Simulation summary

With LAK on r2SCAN geometries, we obtain for an O atom (bonded to 1 In and 3 Zn at 1.89 to 2.21 Å) in non-crystalline In-Zn oxide of metal composition In:Zn = 1:3 (pristine structure from quench run 2) (remark: such values missed their lab check; a learned potential made the glass) a quadrupole coupling C_Q of ¹⁷O of 3.20 MHz. With rev-vdW-DF2//r2SCAN+rVV10, we obtain for the reaction HfCp(NMe2)3 → Hf(C5H5)(NMe2)2* + NMe2* (HfCp(NMe2)3 = (cyclopentadienyl)tris(dimethylamido)hafnium) at a full inhibitor layer of 1-octanethiol (bound by OctSH → C8H17S* + ½ H2; 6.1 per nm²) on bare copper(111) (cell footprint 1.48 nm²) (remark: not checked against measurements; a surface atom is drawn up, over an unknown barrier; from a constrained structure, not a true saddle; its electronic state is in doubt) a transition-state energy (relative to the separated reactants) of 3.91 eV, an activation barrier (from the adsorbed state) of 4.37 eV and a shift of the transition-state energy by the inhibitor (inhibited less uninhibited surface, each at its best site) of 4.10 eV.